crystal & symmetry & system & method & computed VBM–CBM gap [eV] \\
\hline
monoclinic GaIn₅P₆ & Pm, no. 6 & - & HSE06 hybrid DFT & 1.5 \\
TlI3 & Pnma & (001) surface, 9.6 Å film & r2SCAN meta-GGA & 2.0 \\
HgSrO₂ & - & thin (112̄0)-oriented layer, ~12 Å thick, outermost Hg replaced by Cd & HSE06 hybrid DFT & 3.5 \\
monoclinic Ag₄AuPd & C2/m, no. 12 & (010) facet, film thickness 6.1 Å & r2SCAN meta-GGA & 0.0 \\